DFT results

Within DFT (r2SCAN), cubic scandium plutonium fluoride ScPuF₆ (Fm3̄m) is found to have an electron band mass of 16.00 mₑ.
Within r²SCAN+U, orthorhombic potassium ytterbium iron oxide KYbFeO₃ (Cmcm) is found to have an electron band mass of 13.00 mₑ.
Within DFT (r2SCAN), trigonal TlTaAs₂O₈ (P3̄m1) is found to have an electron band mass of 0.87 mₑ.
monoclinic copper scandium oxide Cu₂ScO₄ (C2/c) was studied in DFT (r2SCAN), where its electron band mass equals 1.60 mₑ.
La3AuSiS7 (P63) was studied in DFT (r2SCAN), where its electron band mass equals 1.20 mₑ.
γ-CdO₂H₂ was studied in DFT (r2SCAN), where its electron band mass equals 0.34 mₑ.
Within DFT (r2SCAN), tetragonal SrC₂ is found to have an electron band mass of 0.48 mₑ.
TlAg2YBr6 (R3) was studied in r²SCAN+rVV10, where its electron band mass equals 0.60 mₑ.